Computed values

monoclinic zirconium(IV) oxide (P2_1/c), Al-Sc pair (Al_Zr–Sc_Zr), charge -1, spin 1/2, about C1 symmetry, nucleus: Zr with 7 O at 2.05 to 2.30 Å, 4.76 Å from the atom with the most spin / DD-PBE0 on HSE06 geometries (remark: this charge is never the stable one; the isotropic part lacks core polarization) / axial ⁹¹Zr hyperfine coupling b (A∥ = a + 2b) -0.49 MHz